Simulation summary

With optB86b-vdW, we obtain for a 5-layer stack of WS2 in AbA CaC BcB CaC AcA stacking (sites lettered from the bottom, anions in capitals) (remark: not checked against measurements) a calculated energy gap of 1.11 eV.

Calculations on layered hexagonal (held flat) GaN with B on 4.17% of the cation sites (clamped to the wurtzite phase's (0001) plane at +2% biaxial strain, one quasi-random Ga46B2N48 cell) with HSE06 on r2SCAN+rVV10 geometries (remark: this method missed its lab check) yield a calculated energy gap (counting any defect levels) of 3.11 eV.

Calculations on polar orthorhombic (Pca21) Hf₀.₅Zr₀.₅O₂ with Ti on 6.25% of the cation sites ((111) film, -3% biaxial strain, Hf₁₅Zr₁₅Ti₂O₆₄ SQS cell, homogeneous polarization switching via Pbcm with O crossing the cation planes) with HSE06 on r2SCAN+rVV10 geometries yield a calculated energy gap (at the transition state) of 4.80 eV.

Calculations on Hf₀.₅Zr₀.₅O₂ in the tetragonal P42/nmc structure with Sb replacing 12.5% of the cations, charge-balanced by vacancies on 3.12% of the O sites (fully relaxed, single Hf₁₄Zr₁₄Sb₄O₆₂ SQS) with DFT-HSE06 (remark: not checked against measurements; the tetragonal cell is distorted, and is tetragonal only on average) yield a calculated energy gap (counting any defect levels) of 3.87 eV.

Calculations on polar orthorhombic (Pca21) ZrO₂ with Ti on 6.25% of the cation sites (biaxially strained (0%) (111) film, single Zr₃₀Ti₂O₆₄ SQS, coherent polarization reversal by exchange of the polar and nonpolar spacer layers) with HSE06 on r2SCAN+rVV10 geometries (remark: the band's highest image may be no saddle) yield a calculated energy gap (at the transition state) of 4.86 eV.

Calculations on a zb-Al₀.₆₇Sc₀.₃₃N supercell whose cation sublattice is 8.33% magnesium and whose anion sublattice is 8.33% oxygen (fully relaxed, single Al₂₈Sc₁₆Mg₄N₄₄O₄ SQS) with r2SCAN+rVV10 (remark: the same calculation in HSE06 missed its lab check) yield a calculated energy gap (counting any defect levels) of 3.01 eV.

Calculations on m-Hf₀.₅Zr₀.₅O₂ (P21/c) (lattice-matched to the polar phase's (001) plane under -1% biaxial strain, own minimum-energy orientation, cation disorder from a single Hf₁₆Zr₁₆O₆₄ SQS) with DFT-PBEsol (remark: not checked against measurements) yield a calculated energy gap of 3.77 eV.

With HSE06 on r2SCAN+rVV10 geometries, we obtain for a 5-layer stack of WSe2 in AbA BaB AcA CaC AcA stacking (stacking notation starts at the bottom, capitals mark anions) (remark: not checked against measurements) a calculated energy gap of 1.62 eV.

With HSE06 on r2SCAN+rVV10 geometries, we obtain for the polar o-phase of HfO₂ (space group Pca2_1) doped with W at 6.25% of cation sites and charge-balanced by vacancies on 3.12% of cation sites (zero external stress, single Hf₂₉W₂O₆₄ SQS cell, lowest-lying free (unconstrained) switching path found, 32-f.u. cell) a calculated energy gap (at the transition state) of 4.06 eV.

With HSE06 on r2SCAN+rVV10 geometries, we obtain for wurtzite AlN with Mg on 25% of the cation sites and Ta on 12.5% of the cation sites ((0001) film at -1% biaxial strain, one quasi-random Al30Mg12Ta6N48 cell, lowest unconstrained path found for polarization reversal in 48 formula units) a calculated energy gap (at the transition state) of 2.92 eV.

With HSE06 on r2SCAN+rVV10 geometries, we obtain for Pca21-phase HfO₂ with tin on 3.12% of its cation sites and charge-uncompensated vacancies on 3.12% of its O sites (zero stress, single Hf₃₁SnO₆₂ SQS cell, homogeneous polarization switching with polar and spacer layers interchanged) (remark: another path to the same state is lower) a calculated energy gap (at the transition state) of 2.84 eV.

Calculations on wurtzite AlN ((0001) film at +3% biaxial strain, lowest unconstrained path found for polarization reversal in 48 formula units) with HSE06 on r2SCAN+rVV10 geometries yield a calculated energy gap (at the transition state) of 4.70 eV.

With DFT-r2SCAN, we obtain for w-GaN:Sc with Sc at 33.3% of cation sites, filling adjacent (0001) cation layers successively (unstrained Ga₃₂Sc₁₆N₄₈ supercell) (remark: the same calculation in HSE06 missed its lab check) a calculated energy gap (counting any defect levels) of 2.80 eV.

With HSE06 on r2SCAN+rVV10 geometries, we obtain for the antipolar o-phase of Hf₀.₇₅Zr₀.₂₅O₂ with space group P 2_1/b 2_1/c 2_1/a (Pbca) (fully relaxed, single Hf₂₄Zr₈O₆₄ SQS) a calculated energy gap of 5.77 eV.

With HSE06 on r2SCAN+rVV10 geometries, we obtain for layered hexagonal phase of Al₀.₇₅Sc₀.₂₅N with a lanthanum cation fraction of 8.33%, constrained to stay flat (Al₃₂Sc₁₂La₄N₄₈ SQS supercell, one configuration, coherent with wurtzite (0001) at +2% biaxial strain) (remark: this method missed its lab check) a calculated energy gap (counting any defect levels) of 2.50 eV.

Calculations on ZB GaN containing 4.17% calcium and 4.17% zirconium (cation basis) (fully relaxed, single Ga₄₄Ca₂Zr₂N₄₈ SQS) with HSE06 on r2SCAN+rVV10 geometries (remark: this method missed its lab check) yield a calculated energy gap (counting any defect levels) of 2.55 eV.

Calculations on ZB Al₀.₈₃Sc₀.₁₇N containing 16.7% yttrium (cation basis) (fully relaxed, single Al₃₂Sc₈Y₈N₄₈ SQS) with HSE06 on r2SCAN+rVV10 geometries (remark: this method missed its lab check) yield a calculated energy gap (counting any defect levels) of 3.81 eV.

Calculations on wurtzite Al0.75Sc0.25N with Y on 12.5% of the cation sites (stress-free, one quasi-random Al30Sc12Y6N48 cell) with r2SCAN+rVV10 (remark: the same calculation in HSE06 missed its lab check) yield a calculated energy gap (counting any defect levels) of 3.54 eV.

With HSE06 on r2SCAN+rVV10 geometries, we obtain for layered hexagonal phase of AlN with an yttrium cation fraction of 16.7%, constrained to stay flat (Al₄₀Y₈N₄₈ SQS supercell, one configuration, coherent with wurtzite (0001) at 0% biaxial strain) (remark: this method missed its lab check) a calculated energy gap (counting any defect levels) of 3.28 eV.

With DFT-r2SCAN, we obtain for w-GaN:Sb with Sb at 25% of cation sites (fully relaxed, single Ga₃₆Sb₁₂N₄₈ SQS) (remark: the same calculation in HSE06 missed its lab check) a calculated energy gap (counting any defect levels) of 0.75 eV.

Calculations on ZB Zn₀.₆₇Mg₀.₃₃O containing 8.33% beryllium (cation basis) (fully relaxed, single Zn₂₈Mg₁₆Be₄O₄₈ SQS) with DFT-PBEsol (remark: the same calculation in HSE06 missed its lab check) yield a calculated energy gap (counting any defect levels) of 1.63 eV.

Calculations on the polar o-phase of HfO₂ (space group Pca2_1) doped with Ta at 12.5% of cation sites and charge-balanced by vacancies on 3.12% of cation sites (zero stress, single Hf₂₇Ta₄O₆₄ SQS cell, homogeneous polarization switching with polar and spacer layers interchanged) with HSE06 on r2SCAN+rVV10 geometries yield a calculated energy gap (at the transition state) of 5.55 eV.

Calculations on polar orthorhombic (Pca21) ZrO₂ with Ce on 6.25% of the cation sites (lattice-matched to the polar phase's (001) plane under 0% biaxial strain, own minimum-energy orientation, cation disorder from a single Zr₃₀Ce₂O₆₄ SQS) with HSE06 on r2SCAN+rVV10 geometries (remark: not checked against measurements) yield a calculated energy gap (counting any defect levels) of 3.97 eV.

Calculations on cubic zinc-blende Al₀.₇₅Sc₀.₂₅N with Ge substituted on 18.8% of the cation sites and 6.25% of the cation sites left vacant for charge compensation (fully relaxed, single Al₂₄Sc₁₂Ge₉N₄₈ SQS) with r2SCAN+rVV10 (remark: the same calculation in HSE06 missed its lab check) yield a calculated energy gap (counting any defect levels) of 2.32 eV.